Compound  Space group  Case  Theory  Average outward breathing displacement of the defect's nearest neighbours [Å]  Greatest distance moved by any host atom [Å]
Mo2Te8TiW  #187  neutral V_W, 48 atoms/cell  r²SCAN+rVV10  -0.053  0.155